HSE06 ΔSCF run on GeO2 layer on the (001) surface of germanium, mean line of the regular Ge atoms inside the amorphous GeO2 in a stack (remark: one small model of the interface; includes this model's interface dipole) finished: ΔEB(Ge 2p) referenced to the average line position inside the germanium = 2.38 eV
harmonic transition-state theory on optB88-vdW//rev-vdW-DF2 run on reaction chd* → cyclo[CH2CHCHCHCHCH]* + H* on Ir(111) precovered with 1.9 (Cp) per nm², 1.61 nm² cell, chd: 1,3-cyclohexadiene (remark: the same calculation in rev-vdW-DF2 missed its lab check on clean surfaces' barriers; the layer has a lower arrangement that the search missed; any barrier to entering the layer is left out; may be too fast, as any rise to the separated fragments isn't counted) finished: log10 γ (reaction probability per gas-phase collision with the surface, no blocking by the layer, 300 °C) = 0.0
r2SCAN with a full core hole run on amorphous Ga-Zn mixed oxide with a molar Ga-to-Zn ratio of 1:2, O atom (neighbours Zn at 1.95 Å (which has 4 O), Zn at 1.98 Å (4 O), Zn at 2.01 Å (4 O), Zn at 2.02 Å (3 O); 3.26 Å from the defect) at an O vacancy (charge 0; the missing O was bonded to 4 Zn; nearest metals Zn at 1.5 Å, Zn at 1.6 Å, Zn at 1.9 Å, Zn at 2.2 Å and Zn at 3.1 Å), convolved with a 1 eV broadening function, energies calibrated on the observed peak of ZnO (remark: not checked against measurements; a learned potential made the glass) finished: cross section at the 1st of 2 maxima in the O K-edge NEXAFS spectrum = 1.02 Mb, maximum cross-section σ_max of O K-edge absorption peak 2 of 2 = 0.51 Mb
HISS run on F_N near the Al2O3/GaN(0001) interface, 0.4 Å from the Al2O3/Ga-face GaN(0001) interface (interface 1), on the GaN side (remark: one site in one model; a metastable level in HSE06; includes a wider rearrangement of the stack; the same calculation in HSE06 missed its lab check) finished: ε(+1/0) − E_VBM, GaN = 2.24 eV, ε(-1/-2) − E_VBM, GaN = 3.52 eV
PBEsol on r2SCAN geometries run on W(110)/a-Al2O3/W(110) stack with 6.2 extra O atoms per nm², F on O's site (1.8 Å into the amorphous Al2O3 from the electrode's outer plane; nearest its centre are F at 0.0 Å, Al at 1.8 Å and W at 2.1 Å) in a stack (remark: atoms' shifts narrowly missed their lab check; one small model of the interface; the stack has a lower, rebuilt form; includes a wider rearrangement of the stack; atoms move off their sites) finished: initial-state Al 2p binding energy shift due to the defect, for a single atom 1.8 Å from the defect centre = -0.01 eV, initial-state W 4f binding energy shift due to the defect, for a single atom 2.1 Å from the defect centre = -0.22 eV, change in O 1s binding energy on introducing the defect (initial-state model, single atom, lower in value of 2 kinds of site 2.4 Å from the defect centre) = -0.51 eV, defect-induced initial-state O 1s binding-energy shift for one atom 2.4 Å from the defect center (higher-valued of 2 site types at that distance) = -0.30 eV, initial-state Al 2p binding energy shift due to the defect, for a single atom 2.5 Å from the defect centre = 0.12 eV, initial-state O 1s binding energy shift due to the defect, for a single atom 2.6 Å from the defect centre = 0.00 eV
DFT (r2SCAN) run on Ti2AlN in P63/mmc, #194, Mg diffusing by the vacancy mechanism, occupying the Al lattice site, associated with a missing Al atom (remark: this method missed its lab check; diffusion in real samples may be far faster) finished: equilibrium-vacancy diffusion activation energy with μ_Al set to bulk Al = 4.12 eV
r2SCAN with half a core hole run on amorphous In-Ga-Zn oxide (In:Ga:Zn = 10:1:1), O atom (neighbours Ga at 1.80 Å (which has 4 O), In at 2.07 Å (6 O), In at 2.10 Å (6 O)), defect-free, quenched sample 6, 1 eV broadening, energy scale calibrated to ZnO's measured peak (remark: such values missed their lab check; a learned potential made the glass) finished: onset energy of the oxygen K-edge NEXAFS spectrum at the 0.25 Mb level = 532.60 eV, intensity-weighted mean energy of the O K-edge absorption (528–548 eV) = 538.79 eV, location of the 1st of 5 maxima in the O K-edge absorption cross-section = 534.4 eV, position of the 2nd of 5 oxygen K-edge absorption peaks = 536.2 eV, O K-edge photoabsorption peak location (no. 3 of 5) = 538.4 eV, O K-edge XANES peak energy (peak 4 of 5) = 540.1 eV
r2SCAN+rVV10//rev-vdW-DF2 run on the reaction TiCpCl* → Ti(Cp)* + Cl* on Si/Ti-terminated Ti5Si3(0001) (remark: this method puts whole depositions too far uphill; run without spin, with rev-vdW-DF2's change with spin added; the program warned about an electronic state) finished: ΔE of reaction with adsorbates at infinite separation = -0.62 eV
ωB97X-D3(BJ) run on Ga(C2H5)3···CH3C(O)OH reactant complex on the gas-phase protonolysis pathway to Ga(CH3C(O)O)(C2H5)2 + C2H6, singlet state finished: d(Ga–C) for the bond broken by the reaction = 2.02 Å, MBO(Ga–C) for the bond broken during the reaction = 0.89, d(H–O) for the bond broken by the reaction = 0.98 Å, MBO(H–O) for the bond broken during the reaction = 0.91, d(Ga–O) for the bond formed by the reaction = 2.17 Å, Mayer bond index of the Ga-O bond that the reaction creates = 0.30
LAK on r2SCAN geometries run on amorphous Ga-Zn mixed oxide with a molar Ga-to-Zn ratio of 5:1, O atom (bonded to 2 Ga and 1 Zn at 1.81 to 2.03 Å), quenched sample no. 3, free of defects (remark: such values missed their lab check; a learned potential made the glass) finished: ¹⁷O quadrupole coupling constant (C_Q) = 4.18 MHz
r2SCAN molecular dynamics run on reconstructed amorphous SiO2 with free OH, plus 5.5 HF per nm², recoil ejection of SiF2(OH) from the surface, center-of-mass impulse on SiF2(OH) along the outward normal, with its Si atom 1.40 Å below the highest atom and 1 Si-O bond to the substrate, cell area 1.45 nm², T = 0 K (remark: not checked against measurements; may be off, as the trajectory didn't conserve energy well; a weaker kick sends it skimming sideways, and might free it in the end; a learned potential made the glass; the threshold for a recoil of one of its atoms alone could be quite different) finished: threshold recoil energy Eth = 13.6 eV, threshold recoil energy divided by the unrelaxed removal energy = 1.82
DFT (r2SCAN) run on gallium monophosphide in F-43m, #216, Si_Ga at the P-core Lomer edge dislocation, Burgers vector 1/2⟨110⟩, line along ⟨110⟩, glide plane (001), core structure: 5/7 ring, one defect per 15.4 Å of line (remark: the crystal between the cell's cores is strongly sheared) finished: dNN(Si) at the dislocation core, q = +1 = 2.21 Å, net atomic charge of Si at the dislocation core from Löwdin population analysis, charge state +1 = 0.49 e, core-centre distance of the minimum-energy site, charge +1 = 5.1 Å, excess Voronoi volume, in the undecorated dislocation core, of the lowest-energy site for defect charge +1 = -8.8 %
DD-PBE0 on HSE06 geometries run on HfSiO4 in I41/amd, Ti on Hf's site, charge -2, spin 1, about Cs symmetry, nucleus: Hf with 8 O at 2.06 to 2.36 Å, 3.51 Å from the atom with the most spin finished: N↑ − N↓ in the atom's Voronoi cell = 0.004 electrons
DFT (PBEsol) run on alpha-aluminium oxide, As_O defect, electrically neutral, paramagnetic with 1 unpaired e⁻ finished: interatomic separation r(As-Al) for the 2 Al atoms closest to As = 2.15 Å, radial force constant kr between As and each of its 2 nearest Al neighbours = 19.4 eV/Å², arsenic–aluminum separation for the 3rd to 4th closest neighbouring aluminum atoms = 2.28 Å, As–Al stretching force constant for the 3rd to 4th nearest Al atoms = 10.5 eV/Å²
HSE06 ΔSCF on r2SCAN+rVV10 geometries run on hydroxylated wurtzite ZnO(10-10), with 3.0 terminal OH, 3.0 bridging OH and 3.0 H2O per nm² of surface, surface O atom (bonded to H and Zn, and to Ga of the adsorbate; accepting an H bond from O; 0.1 Å above the adsorbate-free surface's top heavy atom) beside the adsorbed product of the step O-H* + GaMe3 → O-GaMe2* + CH4, surface coverage 0.75 nm⁻² (remark: its lab check passed, but had no case like this; the product may have lower forms) finished: O 1s core ionization energy (relative to the vacuum level of the surface with no adsorbate, calibrated using one experimental peak) = 536.86 eV, ΔEB(O 1s) relative to the substrate line = 1.91 eV
ωB97X-D3(BJ) run on abstraction reaction of Al(CH3CH(CH3)O)(CH3)2 with NH2 in the gas phase, yielding Al(CH3C(CH3)O)(CH3)2 and NH3 finished: molar reaction entropy ΔrS at T = 298 K and p = 1 bar = 3.8 J/(mol K), vibrational zero-point term in ΔrH = 3.3 kJ mol⁻¹
r2SCAN+rVV10 run on single-atom Os on H-saturated diamond(111) (one H per top-layer C) (remark: this method missed its lab check on metal adatoms; the adatom is metastable, as it's lower once it enters or rearranges the surface; it has partly or wholly broken a bond of the surface) finished: ΔE_ads from the free atom (negative = exothermic) = -1.573 eV
DFT (r2SCAN) run on SnS-type PbSnSeTe monolayer in which Sn and Se sit on the upper side and Pb and Te on the lower side, optimized from a polar starting geometry (remark: not checked against measurements) finished: VBM relative to the vacuum level above = -4.857 eV, CBM vs. vacuum (top surface) = -3.399 eV
r2SCAN on HSE06 geometries run on tetragonal SrTiO3 in I4/mcm, Co on Ti's site, charge +1, spin 1, about C1 symmetry, nucleus: O with 1 Co at 1.86 Å, 1 Ti at 2.11 Å and 3 Sr at 2.65 to 2.75 Å, 1.86 Å from the atom with the most spin (remark: a lower, rearranged state exists; some of the distortion may be the host's own) finished: ¹⁷O quadrupole coupling constant = -9.21 MHz, N↑ − N↓ in the atom's Voronoi cell = -0.043 electrons
DFT (r2SCAN) run on germanium in Fd-3m, #227, Ni on an interstitial site at the Shockley partial with a 90° angle between Burgers vector and dislocation line, Burgers vector 1/6⟨112⟩, line along ⟨110⟩, glide plane (111), core structure: glide set, with the double-period reconstruction, one defect per 16.1 Å of line finished: nearest-neighbour distance of Ni in the bulk, charge state 0 = 2.40 Å, net charge on the nickel atom from Löwdin population analysis, for the bulk defect with total charge 0 = 0.49 e, defect-induced volume change upon relaxation in the bulk, charge 0 = 7.5 Å^3
DFT (PBEsol) run on a-Co35Ti65, quenched from the melt, started from a ferromagnetic spin configuration (remark: a learned potential made the glass) finished: mean local moment magnitude = 0.00 Bohr magnetons, largest per-atom magnetic moment in magnitude = 0.01 Bohr magnetons
RPBE run on near-interface V_O, SiO2 on Si-strained Si0.75Ge0.25(001), 2.0 Å into the amorphous SiO2 from interface 1, total charge 0, reaction: Si-Si + NH3 → Si-NH2 + H-Si (remark: one path at one site in one model; an end point may not be fully relaxed; may include a change elsewhere in the stack; the path dips below its end; not checked against measurements) finished: ΔE_rxn = -0.03 eV
r2SCAN molecular dynamics run on (100)-oriented silicon with 13.5 × 10¹⁴ fluorine atoms/cm² added to its bare p(2×2) asymmetric-dimer surface, one impact of a neutral 5 eV F atom, incidence along the normal, b = 1.30 Å to F at height 0.8 Å above the top and b = 1.50 Å to F at height 0.6 Å above the top, aimed 0.1 Å from the highest Si atom, slab at 0 K, depths referenced to the host's highest atom, positive below, negative above (remark: the total energy wasn't well conserved; one trajectory, not a mean) finished: projectile kinetic energy Ek at time 58.6 fs = 0.86 eV, projectile kinetic energy Ek at time 84.7 fs = 0.58 eV, projectile kinetic energy Ek at time 108.1 fs = 1.21 eV, projectile kinetic energy Ek at time 142 fs = 1.33 eV, projectile kinetic energy Ek at time 198.2 fs = 0.58 eV, projectile kinetic energy Ek at time 223.9 fs = 0.34 eV
HSE06 on r2SCAN geometries run on amorphous Ga-Zn oxide (Ga:Zn = 1:5), Zn atom (with a share of the trapped electrons; neighbours O at 1.96, 2.05 and 2.19 Å; nearest metal Zn at 2.64 Å; 1.65 Å from the defect) at an O vacancy (charge 0; the missing O was bonded to 4 Zn; nearest metals Zn at 1.6 Å, Zn at 1.7 Å, Zn at 1.7 Å, Zn at 2.0 Å and Zn at 3.1 Å) (remark: such values missed their lab check; a learned potential made the glass) finished: ⁶⁷Zn quadrupolar coupling constant C_Q = 19.9 MHz, ηQ = 0.72
harmonic transition-state theory on optB88-vdW//rev-vdW-DF2 run on the reaction Ti(N(CH3)2)3(Cp)* → Ti(N(CH3)2)2(Cp)* + N(CH3)2* on Si-terminated C54-TiSi2(111) precovered with 8.8 Cl per nm², 1.82 nm² cell (remark: the same calculation in rev-vdW-DF2 missed its lab check on clean surfaces' barriers; the surface itself rearranges; counts from the reactant's rearranged layer; the top may be too high, as its layer is in a higher form than the reactant's; may include a further rebuilding of the surface; any barrier to entering the layer is left out; may be too fast, as any rise to the separated fragments isn't counted) finished: log10 γ (reaction probability per gas-phase collision with the surface, no blocking by the layer, 300 °C) = -8.9
r2SCAN with a full core hole run on amorphous In-Ga mixed oxide with a molar In-to-Ga ratio of 2:1, O atom (neighbours Ga at 1.92 Å (which has 4 O), Ga at 1.93 Å (6 O), In at 2.23 Å (4 O), In at 2.62 Å (7 O); 2.34 Å from the defect) at an O vacancy (charge 0; the missing O was bonded to 2 In and 1 Ga; nearest metals In at 1.5 Å, In at 1.8 Å, Ga at 1.9 Å, Ga at 3.5 Å and In at 3.6 Å), convolved with a 1 eV broadening function, energies calibrated on the observed peak of ZnO (remark: not checked against measurements; a learned potential made the glass) finished: cross section at the 1st of 3 maxima in the O K-edge NEXAFS spectrum = 0.98 Mb, maximum cross-section σ_max of O K-edge absorption peak 2 of 3 = 0.94 Mb, O K-edge XANES intensity at the top of peak 3 of 3 (as a cross section) = 0.46 Mb
LAK on r2SCAN geometries run on cubic SrTiO3 (Pm-3m) doped with H on 4.17% of the O sites (2.1×10²¹ cm⁻³), periodically repeated neutral dopants, lattice constants fixed at the undoped r2SCAN values, no SOC (remark: not checked against measurements) finished: folding-corrected band slope dE/dk at the Fermi surface relative to the undoped band's = 0.80, unfolded spectral weight at the Fermi wave vector kF = 96 %, H character of the band at the Fermi surface = 0.0 %, contribution of the replaced host atom to the band at the Fermi surface before doping = 0.1 %
DFT (r2SCAN) run on amorphous In-Ga-Zn oxide (In:Ga:Zn = 4:1:1), O atom (bonded to 2 In and 2 Ga; 2.70 Å from the defect) at an O vacancy (charge 0; the missing O was bonded to 2 In and 1 Ga; nearest metals Ga at 1.6 Å, In at 1.8 Å, In at 2.5 Å, In at 3.3 Å and In at 3.5 Å) (remark: not checked against measurements; a learned potential made the glass; with the core hole its sign may differ) finished: O 1s XPS binding energy shift (initial-state approximation) referenced to the mean of all O sites in the defect-free film = 0.34 eV, initial-state O 1s core-level shift (CLS) from the same atom's binding energy in the pristine structure = -0.07 eV
hybrid DFT (HSE06) run on β-trisilicon tetranitride in P63/m, #176, Ge_Si–C_Si pair, charge +1, spin 1/2, about C1 symmetry, nucleus: Si with 4 N at 1.72 to 1.73 Å, 1.72 Å from the atom with the most spin (remark: the isotropic part lacks core polarization) finished: smallest-magnitude principal value of the ²⁹Si hyperfine tensor = 29.0 MHz, ²⁹Si principal hyperfine coupling constant (intermediate in magnitude) = 30.3 MHz, largest-magnitude principal component of A(²⁹Si) = 31.8 MHz
rev-vdW-DF2 run on adsorbed Rh monomer on clean HfO2(-111) (monoclinic phase) (remark: the same calculation in r2SCAN+rVV10 missed its lab check on barriers; the adatom is only metastable, as it can enter the surface; the adatom is metastable, as it's lower once it enters or rearranges the surface; it may sink or react before it hops) finished: minimum activation energy for surface diffusion by hopping = 0.693 eV, adatom migration barrier for hopping in the second most favorable direction = 0.861 eV
r2SCAN+rVV10 run on LaF3(0001), reaction La(SCH3)* + F* + CH3SH(g) → La(SCH3)2* + HF(g) at a top La atom (originally bonded to 9 F), 1.33 nm² cell (remark: not checked against measurements) finished: reaction energy of the ligand's uptake = 0.67 eV
DFT (r2SCAN) run on amorphous In2O3, In atom (bonded to 6 O; 2.48 Å from the defect) at interstitial H (charge -1; as a hydroxyl; nearest metals In at 2.5 Å, In at 2.6 Å, In at 2.7 Å, In at 2.8 Å and In at 2.9 Å) (remark: such values missed their lab check, which had only other elements; a learned potential made the glass; it may ionize in a larger cell; metals trap two of the electrons, and in HSE06 such forms are almost never as stable as charge +1; includes a lasting rearrangement of the glass) finished: ¹¹⁵In NMR quadrupolar coupling parameter C_Q = 130 MHz, ηQ = 0.56